Computed values

[harmonic transition-state theory on RPBE//rev-vdW-DF2] reaction N2H4* → 2 NH2* on Ru(0001) precovered with 2.0 tmm per nm², 1.02 nm² cell, tmm: trimethylenemethane (remark: any barrier to entering the layer is left out): log10 of the reaction probability per collision from the gas (300 °C, if the layer doesn't block it) = -4.3
[HISS] a Si vacancy near the interface of Si2N2O on Si(001), 5.2 Å into the Si from interface 1, at a site bonded to 4 Si (remark: one site in one model; one charge is only metastable; a nearby site is lower; a lower state of another sort isn't counted; the same calculation in HSE06 missed its lab check): transition level above valence band of Si (+2/+1) = -0.06 eV, transition level above valence band of Si (-1/-2) = 1.46 eV
[RPBE] diffusion of Cl atoms along the Σ5 (310) symmetric tilt grain boundary ([001] tilt axis) in bcc W (remark: the same calculation in r2SCAN missed its lab check): migration barrier of the Cl interstitial or interstitialcy (along [001]) = 0.92 eV, migration barrier of the Cl interstitial or interstitialcy (along [1-30]) = 0.92 eV
[RPBE//rev-vdW-DF2] Ta(CH3)NCl2(a) + H(a) → TaNCl2(a) + CH4(a) on an ε-TaN(10-11) slab terminated by N atoms: activation barrier from the separately adsorbed reactants = 1.72 eV
[DD-r2SCAN] α-Al2O3, (C_O + Si_Al) complex, ground-state structure at each charge state q (remark: the supercell may bias an open shell's anisotropy; not checked against measurements): slope of the formation energy with tensile biaxial strain in the (001) plane (charge +1, Fermi level at the valence band top) = 38 meV/%, slope of the formation energy with tensile strain under uniaxial stress along [100] (charge +1, Fermi level at the valence band top, minimum over orientations) = -11 meV/%, slope of the formation energy with tensile strain under uniaxial stress along [100] (charge +1, Fermi level at the valence band top, maximum over orientations) = 34 meV/%
[DFT-HSE06] interstitial H near the interface of Si3N4 on the polar faces of GaN, 2.3 Å into the GaN from interface 1, the Ga face, (0001), of GaN against Si3N4, bonded to 1 N at charge +1, bonded to 2 Ga at charge -1 (remark: one site in one model; this method missed its lab check): transition level above valence band of GaN (+1/-1) = 2.82 eV, transition level below conduction band of GaN (+1/-1) = 0.39 eV, transition level above valence band of amorphous Si3N4 (+1/-1) = 2.28 eV, transition level below conduction band of amorphous Si3N4 (+1/-1) = 2.17 eV
[DFT (LDA)] polar orthorhombic (Pca21) HfO2 with Y on 6.25% of the cation sites and H on 3.12% of the anion sites, stress-free, one quasi-random Hf30Y2O62H2 cell, lowest unconstrained path found for polarization reversal in 32 formula units (remark: not checked against measurements): switching barrier = 45.5 meV per formula unit
[r2SCAN molecular dynamics] clean (111) surface of copper, one impact of a neutral 25 eV F atom, 0° off-normal, 0 K slab, initial line of flight 0.71 and 1.90 Å from two Cu atoms of the top layer, depth z positive into the slab from the outermost host atom (remark: one trajectory, not a mean): kinetic energy of the slab (at 0.5 fs) = 0.00 eV, kinetic energy of the slab (at 4.3 fs) = 0.00 eV, kinetic energy of the slab (at 8 fs) = 0.00 eV, kinetic energy of the slab (at 12.1 fs) = 1.13 eV, kinetic energy of the slab (at 12.8 fs) = 2.29 eV, kinetic energy of the slab (at 17.7 fs) = 9.93 eV
[PBEsol on HSE06 geometries] tetragonal HfSiO4 (space group I41/amd, #141), (P_Si + Va_O) complex, charge 0, spin 1/2, about Cs symmetry, nucleus: Si with 4 O at 1.62 to 1.63 Å, 3.59 Å from the atom with the most spin (remark: this charge is never the stable one): net spin on the atom (in its Voronoi cell) = 0.010 electrons
[DFT-HSE06] wurtzite AlN (space group P63mc, #186), (O_N + O_N) complex, charge +1, spin 1/2, about Cs symmetry, nucleus: Al with 3 N at 1.85 to 1.88 Å and 1 O at 1.87 Å, 3.21 Å from the atom with the most spin, mean of 2 alike (remark: this charge is never the stable one): quadrupole coupling eQVzz/h of ²⁷Al = 10.5 MHz, field-gradient asymmetry η = 0.39, net spin on the atom (in its Voronoi cell) = 0.010 electrons, net s spin on the atom (in its PAW sphere) = 0.003 electrons, net p spin on the atom (in its PAW sphere) = 0.004 electrons, net d spin on the atom (in its PAW sphere) = 0.001 electrons
[HSE06 on r2SCAN geometries] amorphous Ga-Zn-O with Ga:Zn = 1:2, O atom (bonded to 2 Ga and 1 Zn; 2.86 Å from the defect) at interstitial H (charge -1; as a hydroxyl; nearest metals Ga at 2.3 Å, Zn at 2.4 Å, Zn at 2.6 Å, Zn at 2.7 Å and Zn at 3.0 Å) (remark: such values missed their lab check; a learned potential made the glass; metals trap two of the electrons, and in HSE06 such forms are almost never as stable as charge +1; includes a lasting rearrangement of the glass): quadrupole coupling C_Q of ¹⁷O = 5.64 MHz
[RPBE//r2SCAN+rVV10] bulk SnF4 (space group I4/mmm), etch reaction SnF4(s) + 3 CF3COOH(g) → SnF(CF3COO)3(g) + 3 HF(g) (remark: only r2SCAN+rVV10 has a lab check's verdict): overall reaction energy per atom removed = 0.62 eV
[HSE06 ΔSCF on r2SCAN geometries] amorphous In-Ga-Zn oxide (In:Ga:Zn = 4:1:1), In atom (with a share of the trapped electrons; neighbours O at 2.17, 2.18, 2.20 and 2.26 Å; H at 2.12 Å; nearest metal In at 2.69 Å; 1.79 Å from the defect) at an O vacancy holding one H (charge -1; as H on metal; the missing O was bonded to 4 In; nearest metals In at 1.8 Å, In at 2.1 Å, In at 2.5 Å, In at 2.5 Å and Ga at 3.4 Å) (remark: not checked against measurements; a learned potential made the glass; it may ionize in a larger cell; metals trap two of the electrons, and in HSE06 such forms are almost never as stable as charge +1; without the cell's charged background, about 0.2 eV higher per unit of positive charge): core-level In 3d binding-energy shift (relative to its element's mean in the defect-free film) = -0.06 eV
[HSE06 (relaxed in HSE06) + transition-state theory with r2SCAN prefactors] interstitial H in non-crystalline In-Y oxide of metal ratio In:Y = 5:1, average over sites (remark: a learned potential made the glass; not checked against measurements): log10 of the lowest-barrier hop's rate per second (charge +1, the proton moves to another O, at 100 °C) = 4.8, log10 of the lowest-barrier hop's rate per second (charge +1, the proton moves to another O, at 250 °C) = 7.2
[RPBE] fcc Au Σ7 (321)[-111] symmetric tilt GB with Pb substituted for Au, one lead atom for every 0.32 nm² of grain boundary, elongated normal to it at 0 K with transverse dimensions constrained, 44-site bicrystal of least width 5.1 Å, boundaries separated by 12 Å, strain based on the clean bicrystal's length, positive values tensile: normal stress (at 0% strain) = -3.3 GPa, normal stress (at 3% strain) = 0.9 GPa, normal stress (at 6% strain) = 3.5 GPa, normal stress (at 9% strain) = 4.8 GPa, normal stress (at 12% strain) = 5.1 GPa, normal stress (at 12.75% strain) = 4.6 GPa
[RPBE] alpha-Ti (space group P63/mmc), He migration by the interstitial mechanism, path: the lowest for long-range travel (remark: a rival form or path lies close; the same calculation in PBEsol missed its lab check): migration volume (positive if pressure raises the barrier) = 0.5 Å³, slope of the migration barrier with tensile biaxial strain in the (001) plane = -14 meV/%, slope of the migration barrier with tensile strain under uniaxial stress along [100] (minimum over orientations) = -8 meV/%, slope of the migration barrier with tensile strain under uniaxial stress along [100] (maximum over orientations) = 4 meV/%
[r2SCAN+rVV10] Hf0.75Zr0.25O2, tetragonal, S.G. P42/nmc, 3.12% of cation sites occupied by Ge, fully relaxed, single Hf23Zr8GeO64 SQS: mean Born effective charge of Ge = 3.85 e, mean Born effective charge of Hf = 5.29 e, mean Born effective charge of Zr = 5.37 e, mean Born effective charge of O = -2.63 e
[ωB97M-V/SMD//B3LYP-D4] aqueous reaction H14N6Si4 (SMILES N[Si]1(N)N[SiH2]N[SiH2]N[SiH2]N1) + H3PO4 → Si(NH2)2(OP(O)(OH)2)(NHSiH2NHSiH2NHSiH2NH2), pure water as a continuum only, non-dissociated solutes at 1 mol/L (remark: checked against only a few measurements): Gibbs energy of reaction at 25 °C = -50.1 kJ/mol, electronic energy of reaction = -121.8 kJ/mol
[rev-vdW-DF2] (-111) facet of monoclinic HfO2 hydroxylated to 2.3 terminal and 2.3 bridging OH sites per nm², band of the symmetric C-H stretch of CH3 bonded to C (one mode per cell) at the reacting site after the step O-H* + AlEt3 → O-AlEt2* + C2H6, 1.3 nm² surface cell (remark: such values missed their lab check in r2SCAN+rVV10; the product may have lower forms): harmonic wavenumber = 2898 cm-1
[RPBE//rev-vdW-DF2] 1,3-CHD* on Mo(110) precovered with 3.6 PF3 nm⁻², 1.12 nm² cell, chd: 1,3-cyclohexadiene (remark: the same calculation in rev-vdW-DF2 missed its lab check on clean surfaces): adsorption energy (negative if bound) = -0.60 eV, change in adsorption energy from the clean surface (positive if weaker) = 0.40 eV
[r2SCAN+rVV10] Pca2_1 ZrO2 (001) slab in vacuum (6 cation layers), c polar, 53 Å² 1×2 cell, 2 × (OH⁻ on the P+ surface, H⁺ on the P− surface), 2 In replacing Zr in the outermost cation layer at P+, 1 oxygen vacancy per cell (remark: not checked against measurements; includes a lasting rearrangement of the host; sensitive to the arrangement of H; the k-mesh can miss a band edge): ionisation energy (polarization's positive face) = 7.39 eV, ionisation energy (polarization's negative face) = 5.75 eV, electron affinity (polarization's positive face) = 4.00 eV, electron affinity (polarization's negative face) = 2.37 eV, calculated band gap (counting any surface states) = 3.4 eV
[r2SCAN+rVV10] adsorbate-free InP(111)A in its (2×2) phase, neutral Zn atom on In's site, 1.80 nm² supercell (remark: a carrier lies partly on the slab's underside): mean length of the Zn atom's bonds to the host (in the top atomic layer) = 2.33 Å, mean length of the Zn atom's bonds to the host (in the third atomic layer) = 2.40 Å, mean length of the Zn atom's bonds to the host (in the fifth atomic layer) = 2.39 Å
[DFT-HSE06] ZrHfO4 (space group Pc, #7), (Al_Hf + C_O) complex, polar orthorhombic phase, Hf and Zr in alternate (001) planes, charge 0, spin 1/2, on the O site with 2 Hf and 1 Zr at a mean 2.11 Å, about C1 symmetry, nucleus: Zr with 7 O at 2.03 to 2.78 Å and 1 C at 2.31 Å, 2.31 Å from the atom with the most spin: quadrupole coupling eQVzz/h of ⁹¹Zr = 24.0 MHz, field-gradient asymmetry η = 0.27, net spin on the atom (in its Voronoi cell) = 0.001 electrons, net s spin on the atom (in its PAW sphere) = -0.003 electrons, net d spin on the atom (in its PAW sphere) = -0.003 electrons, net f spin on the atom (in its PAW sphere) = 0.001 electrons
[optB88-vdW//rev-vdW-DF2] reaction Sc(N(CH3)2)3* → Sc(CH3NCH2)(N(CH3)2)2* + H* on Al/Sc-terminated Al3Sc(111) precovered with 15.3 Al per nm², supercell area of 2.03 nm² (remark: the same calculation in rev-vdW-DF2 missed its lab check on clean surfaces' barriers; the barrier may be far too high, as the path may not begin at the reactant's lowest pose; the surface itself rearranges; only an estimate, as no saddle converged): energy of the transition state relative to the gas-phase reactant = -3.57 eV, energy of the transition state less that on the clean surface, both relative to the gas = -1.45 eV